Compound; Case; Functional; Remark; Nuclear quadrupole coupling constant C_Q of ¹⁷O [MHz]
low-density non-crystalline InGaZnO4 (mass density 4.75 g/cm³); "O atom (bonded to 3 In and 1 Ga; to 2 In and 1 Ga without the defect; 2.70 Å from the defect) at interstitial H (charge -1; as H on metal; nearest metals Zn at 1.7 Å, In at 1.9 Å, In at 3.4 Å, Zn at 3.5 Å and Ga at 3.5 Å)"; LAK on r²SCAN geometries; "such values missed their lab check; a learned potential made the glass; usually not the lowest form at this charge; includes a lasting rearrangement of the glass"; -4.20